{"formula": "hexagonal Au6CTe", "sg": "P-6m2, hexagonal", "xc": "PBE", "volume [Å³ per atom]": 20.0}
{"formula": "Cd5ZnS5Se", "sg": "P31m", "xc": "Stillinger-Weber (force field)", "remark": "without LO-TO splitting", "highest zone-center phonon [cm⁻¹]": 418}
{"formula": "orthorhombic Ni3Pt4Fe3Mn2", "sg": "Amm2, orthorhombic", "case": "-3% uniaxial strain along [001]", "xc": "PBE", "density of states within about 0.4 eV of the Fermi level [states/eV per atom]": 1.018, "spin polarisation near the Fermi level [%]": -33.50, "largest spin moment on one atom [μB]": 3.304, "energy relative to the unstrained cell [meV/atom]": 8.913, "uniaxial stress, positive in tension [GPa]": -7.458}
{"formula": "orthorhombic Zn4SSe2Te", "sg": "Pmm2, orthorhombic", "case": "+2% uniaxial strain along [100]", "xc": "HSE03", "computed smallest direct gap [eV]": 1.908}
{"formula": "NiAs-type SnCu", "sg": "P63/mmc, hexagonal", "xc": "PBE", "density of states at the Fermi level [states/eV per atom]": 0.328, "mean Fermi velocity [10⁵ m/s]": 11.41}
{"formula": "WMo3Se8", "sg": "Pm", "xc": "rev-vdW-DF2", "density of states within about 0.4 eV of the Fermi level [states/eV per atom]": 0.287}
{"formula": "monoclinic Sc2GeTiO7", "sg": "Cm, monoclinic", "xc": "MS2", "remark": "doubtful: it includes the strain energy of another functional's geometry", "formation energy [eV per atom]": -2.99}
{"formula": "InGa3N2As2", "sg": "Pm", "xc": "PBE", "shortest distance from In to its first shell of neighbours [Å]": 2.291, "longest distance from In to its first shell of neighbours [Å]": 2.665}
{"formula": "rock-salt ZrC", "xc": "MACE-MPA-0 (machine-learned potential)", "shear modulus (Hill average) [GPa]": 187.8, "Young's modulus (Hill average) [GPa]": 459.7, "elastic constant C11 [GPa]": 528.4, "elastic constant C12 [GPa]": 151.7, "elastic constant C44 [GPa]": 187.5, "experiment": "shear modulus 173 GPa (298 K), Young's modulus 382 GPa (cubic, 293 K), C11 472 GPa (rock salt, single crystal), C12 98.7 GPa (cubic, single crystal, 298 K), C44 159.3 GPa (rock salt, single crystal)"}
{"formula": "Sr2OTe", "sg": "R-3m", "xc": "PBE0@PBE", "computed band gap [eV]": 2.48}
{"formula": "Sn2GeC", "sg": "P-4m2", "case": "at 6 GPa", "xc": "PBE", "density of states within about 0.2 eV of the Fermi level [states/eV per atom]": 0.165, "mean Fermi velocity [10⁵ m/s]": 3.889}
{"formula": "orthorhombic PdPtSi2", "sg": "Pmn21, orthorhombic", "case": "-3% uniaxial strain along [100]", "xc": "PBEsol", "volume [Å³ per atom]": 14.7}